Calculated properties

RaAgSCl in P4/nmm, no. 129
functional: SCAN0
remark: doubtful: differences from other cells or methods may come from unequal k-meshes, smearings or other settings
theoretical smallest valence-to-conduction band gap at the same k-point: 3.237 eV